At the LDA on r2SCAN+rVV10 geometries level, a free film of α-PbO2-type (Pbcn) GeO2 (Δμ(H2O) = -1.0 eV vs. the isolated molecule at 0 K, from bulk and surface energy terms alone) (remark: the same calculation in r2SCAN+rVV10 missed its lab check; rough under about 2 nm) shows a thickness below which it is more stable than the rutile (P42/mnm) phase (at that phase's density) of 0.65 nm.